Calculated properties

r2SCAN gives Si5Te2Ti9 in P4_2/mcm, #132 a ΔEf of -0.5 eV/atom. r2SCAN predicts that Fe6PSi2 in P-62m, #189 has a ΔEf of -0.3 eV/atom. r2SCAN+rVV10 predicts that ClGaS in P3m1, #156 has a ΔEf of -1.1 eV/atom. r2SCAN+rVV10 predicts that Ag2BeO4 in P4/nmm has a ΔEf of -0.9 eV/atom. r2SCAN predicts that Ca2HfO10PtSi2 in P-1, #2 has a ΔEf of -2.8 eV/atom. r2SCAN predicts that In10Nb3Zr in Amm2, #38 has a ΔEf of -0.2 eV/atom. HSE06 predicts that Ba3Ti3O6(BO3)2 in P-62m has a ΔEf of -3.1 eV/atom. r2SCAN predicts that BFe3Ga in R-3m, #166 has a ΔEf of 0.0 eV/atom. r2SCAN gives As6CdO24Ti4 in P-1, #2 a ΔEf of -2.0 eV/atom. r2SCAN predicts that B3NaSn in R-3m, #166 has a ΔEf of 0.0 eV/atom. r2SCAN gives AlInN2Ti4 in Pmmn, #59 a ΔEf of -1.2 eV/atom. r2SCAN+rVV10 gives AlCsN5Si2Ta in P3, #143 a ΔEf of -1.2 eV/atom. r2SCAN gives Al18AsN17 in Pmc21 a ΔEf of -1.5 eV/atom. r2SCAN predicts that Ge5Lu6Mg5O24 in I-42d, #122 has a ΔEf of -2.9 eV/atom. r2SCAN gives BiO2Sc2 in I4/mmm, #139 a ΔEf of -2.8 eV/atom. r2SCAN gives Ru3Si3Y2 in P4/nmm, #129 a ΔEf of -0.9 eV/atom. r2SCAN+rVV10 predicts that CdTe has a ΔEf of -0.5 eV/atom. When it is measured, the formation enthalpy is -0.518 eV/atom (zincblende). HSE06 gives Cd2F2O3Si in Cmc2_1, #36 a ΔEf of -2.2 eV/atom. HSE06 gives Cs2LaNO11Th5 in Pm, #6 a ΔEf of -3.3 eV/atom. r2SCAN predicts that Co3IrPd4 in P-3m1, #164 has a ΔEf of 0.0 eV/atom. r2SCAN gives L12 Pd3V a ΔEf of -0.3 eV/atom. r2SCAN+rVV10 predicts that GaMg3N in Pm-3m, #221 has a ΔEf of -0.5 eV/atom. r2SCAN gives TaO in P-62m a ΔEf of -1.6 eV/atom. r2SCAN gives LuOSi in R-3m, #166 a ΔEf of -2.3 eV/atom.